Calculated properties

We ran GGA-PBEsol on cubic barium titanate (Pm3̄m, cubic) (remark: doubtful) and found that its hole conductivity effective mass (directional harmonic mean) is 1.117 m0.
When NaTa3O8 (Pmmn) (+2.4% uniaxial strain along [010]) is calculated with GGA-PBEsol (remark: doubtful), the hole conductivity effective mass (directional harmonic mean) is 2.551 m0.
We ran mBJ on SnHfSi₂O₈ (Imm2, orthorhombic) (in the unit cell of SnGeSi₂O₈) and found that its hole conductivity effective mass (directional harmonic mean) is 1.711 m0.
We ran PBE+U on CuMgHBr2 (P2/m) and found that its hole conductivity effective mass (directional harmonic mean) is 0.925 m0.
Experiment gives unstrained TiO2 (anatase, I41/amd) a hole mass of 0.8 m_e. When titanium dioxide (P3₁21, trigonal) (uniaxial strain ε = +0.5% along [112̄0]) is calculated with GGA-PBE (remark: doubtful), the hole conductivity effective mass (directional harmonic mean) is 1.689 m0.
When ordered PbZr₀.₅Hf₀.₅O₃ (R3m, rhombohedral) is calculated with GLLB-SC, the hole conductivity effective mass (directional harmonic mean) is 0.972 m0.
We ran GGA-PBE on HfGeZr₂S₈ (P4̄2m, tetragonal) (remark: doubtful) and found that its hole conductivity effective mass (directional harmonic mean) is 1.117 m0.
When Cd₆Se₅Te (R3, rhombohedral) is calculated with r2SCAN+D3(BJ), the hole conductivity effective mass (directional harmonic mean) is 0.276 m0.
When ZnHfO₃ (R3c, rhombohedral) (+3% [112̄0]/[0001] shear strain) is calculated with optB88-vdW (remark: doubtful), the hole conductivity effective mass (directional harmonic mean) is 2.540 m0.
When BaMoS4 (I41/a) (-3% uniaxial strain along [001]) is calculated with AM05, the hole conductivity effective mass (directional harmonic mean) is 1.197 m0, the E(ε) − E(0) is 2.261 meV/atom and the uniaxial stress (+ tensile, − compressive) is -0.823 GPa.
When ordered Cs₀.₅K₀.₅GeCl₃ (P4/mmm, tetragonal) is calculated with GGA-PBEsol, the hole conductivity effective mass (directional harmonic mean) is 0.055 m0.
When Sc₂O₂Se (I4/mmm, tetragonal) is calculated with LDA (VWN), the hole conductivity effective mass (directional harmonic mean) is 0.494 m0.
We ran GGA-PBE on ordered Sc₀.₄In₀.₂Al₀.₄N (C2/m, monoclinic) (+1% biaxial strain parallel to (010)) (remark: doubtful) and found that its hole conductivity effective mass (directional harmonic mean) is 0.624 m0.
When YScN₂ (P3m1, trigonal) is calculated with r2SCAN+rVV10, the hole conductivity effective mass (directional harmonic mean) is 0.367 m0.
When YSc4InN6 (Cm) is calculated with GGA-PBEsol, the hole conductivity effective mass (directional harmonic mean) is 0.644 m0, the GH is 131.3 GPa, the modulus of elasticity (Hill average) is 322.1 GPa, the ν (Hill average) is 0.226 and the isotropic aggregate VP is 8.272 km s⁻¹.
When K4AgAuBi2 (C2/m) is calculated with GGA-PBE, the hole conductivity effective mass (directional harmonic mean) is 1.152 m0.